| Crystal | Symmetry | Theory | Result |
|---|---|---|---|
| Al1 Cu1 S3 Sr1 | P2₁/m | r²SCAN | C11 85.0 GPa; C12 34.0 GPa; C13 53.3 GPa; C22 136 GPa; C23 43.2 GPa; C33 133 GPa |
| O5 P1 V1 | P4/n | r2SCAN+rVV10 | electron mass m* in the basal (ab) plane 4.6 m_0; electron effective mass along c 20 m_0 |
| Cu3 S4 Sb1 | P4̄3m | r²SCAN | imaginary part of the dielectric constant due to interband transitions at 3 eV 6.8; imaginary part of the dielectric constant due to interband transitions at 5 eV 7.5 |
| Au1 Pt2 Zn1 | R3̄m | r²SCAN | reflectivity for light of wavelength 450 nm 49 %; reflectivity for light of wavelength 550 nm 60 %; reflectivity for light of wavelength 633 nm 68 %; reflectivity for light of wavelength 650 nm 68 % |
| TlTiWO5F | Ima2 | r²SCAN | avg. Bader vol. (Tl) 33.7 Å^3; avg. Bader vol. (Ti) 6.9 Å^3; avg. Bader vol. (W) 8.8 Å^3; avg. Bader vol. (O) 14.4 Å^3; avg. Bader vol. (F) 14.4 Å^3 |
| K1 Li6 O6 Rh1 | R3̄m | r²SCAN | imaginary part of the dielectric constant due to interband transitions at 3 eV 0.17; imaginary part of the dielectric constant due to interband transitions at 5 eV 3.8 |
| Ba1 Se2 Y1 | R3̄m | r2SCAN+rVV10 | calculated E_gap 0.00 eV |
| Lu1 O4 Pu2 | Fd3̄m | r2SCAN+U | reflectivity for light of wavelength 450 nm 13 %; reflectivity for light of wavelength 550 nm 18 %; reflectivity for light of wavelength 633 nm 18 %; reflectivity for light of wavelength 650 nm 20 % |
| Sr2La2CoFeO8 | Pm | r2SCAN+U | band gap pressure coefficient 9.7 meV/GPa; calculated volume deformation potential of the band gap aV -1.37 eV; calculated rate of change of the minimum vertical gap with the natural logarithm of volume -1.35 eV; d ln M/d ln V 0.09; bulk modulus B 141 GPa |
| Cr8 Fe1 Mn3 O16 | Cm | r2SCAN+U shifted to the HSE06 gap | RI (long-wavelength limit) 2.15; optical dielectric constant 4.61; n(589 nm) 2.22; Δn(λ → ∞) 0.017; 589 nm birefringence 0.028; Abbe's number 19 |
| Hf1 N2 U1 | R3̄m | r²SCAN | ωp 4.24 eV; rms Fermi velocity ⟨v_F²⟩^(1/2) 5.31 ×10⁵ m/s; ρ0 × λ 15.7 ×10⁻¹⁶ Ω m²; lowest Drude plasma frequency 4.03 eV; ħω_p (max) 4.62 eV; electrical resistivity times electron mean free path (ρ·λ) for transport along the best axis 13.5 ×10⁻¹⁶ Ω m² |
| At1 Ca2 N2 | C2/c | r2SCAN shifted to the HSE06 gap | RI (long-wavelength limit) 2.68; optical dielectric constant 7.17; Δn(λ → ∞) 0.834; 589 nm birefringence 0.151; direct absorption edge (α = 1 μm⁻¹) 1.13 eV; calculated onset–gap separation (E_onset − E_gap) 0.22 eV |